When the wet-etch step in which aqueous OH⁻ breaks the Ge-O bond of the SiGe oxide model Ge(OH)3-OSiH3 (microsolvated by 3 extra waters, 1 mol/L etchant, associative route) is calculated with r2SCAN-D4/SMD//B3LYP-D4 (remark: this method missed its lab check), the complexation free energy at 25 °C (reactant complex minus separated reactants) is -15.2 kJ/mol, the relative Gibbs energy of TS1 (Ge-O bond forming and H transfer, 25 °C, separated reactants taken as zero) is 10.6 kJ/mol, the ΔG(separated reactants → intermediate adduct) at 25 °C is -30.2 kJ/mol, the ΔG_TS2 relative to the free reactants (Ge-O breaking, T = 25 °C) is -4.3 kJ/mol and the free energy of the product complex with respect to the isolated reactants at 25 °C is -26.9 kJ/mol.

We ran r2SCAN-D4/SMD//B3LYP-D4 on the aqueous-phase scission of the Si-O linkage by H3PO4 in the Si(CH3)2(OH)-OSi(OH)3 cluster representing a low-κ SiCOH dielectric (1 M etchant, +3 explicit H2O, direct reaction, no adduct formed) (remark: this method missed its lab check; a structure keeps a stray imaginary mode) and found that its complexation free energy at 25 °C (reactant complex minus separated reactants) is -5.1 kJ/mol.